{"formula": "Cu substituting for Al at the Σ5 (310)[001] symmetric tilt grain boundary in RuAl with the CsCl structure", "case": "one Al atom replaced by solute per 0.84 nm² of GB, 3.2 Å from the boundary plane", "xc": "DFT-r2SCAN", "remark": "not checked against measurements", "solute segregation energy, referenced to a substitutional site in bulk RuAl (negative values favour segregation) [eV]": -0.10}
{"formula": "P occupying Ru sites at the coincidence-lattice interface of RuAl(110) against Si-terminated SiC(111) of the 3C polytype", "case": "areal solute density 1/1.64 nm⁻², commensurate 13:20 surface cells, θ = 16.1°, ε(SiC) = 0.8%, -1.3%", "xc": "RPBE", "remark": "not checked against measurements; an idealized interface, with no sites tried inside the SiC", "solute binding energy at the most stable site relative to a substitutional site in bulk RuAl, negative if bound [eV]": -0.95}
{"formula": "S replacing Ru at the coincidence heterointerface of RuAl(110) and the Ta-terminated (0001) face of WC-prototype TaN", "case": "areal solute density 1/1.51 nm⁻², commensurate 6:10 surface cells, θ = 24.7°, ε(TaN) = 1.6%, -0.5%", "xc": "RPBE", "remark": "not checked against measurements; an idealized interface, with no sites tried inside the TaN; the solute relaxes over 1 Å off that site", "solute binding energy at the most stable site relative to a substitutional site in bulk RuAl, negative if bound [eV]": -1.36}
{"formula": "Mn substituting for Ru at the metastable form of the coincidence interface of RuAl(110) with O-terminated α-quartz SiO2(0001)", "case": "solute replacing Ru, d = 0.7 Å from the interface plane, solute density 1/1.26 nm⁻², coincidence cell 10:6, twist 0°, ε(SiO2) = 1.1%, -1%", "xc": "DFT-r2SCAN", "remark": "not checked against measurements; an idealized interface, with no sites tried inside the SiO2; the partner has distorted; the clean interface may be only metastable; the host has moments that may be an artifact; the interface was relaxed in a higher electronic state", "solute segregation energy, referenced to a substitutional site in bulk RuAl (negative values favour segregation) [eV]": -0.88}
{"formula": "Al substituting for Ru at the coincidence interface of RuAl(110) with N-terminated TiN(111)", "case": "substituting on the most open Ru site, one antisite atom per 1.64 nm², matched at 13:21 surface cells, rotated by 11.3°, TiN strained by 1.7% and -1.2%", "xc": "DFT-r2SCAN", "remark": "not checked against measurements; an idealized interface, with no sites tried inside the TiN", "solute segregation energy, referenced to a substitutional site in bulk RuAl (negative values favour segregation) [eV]": -0.23}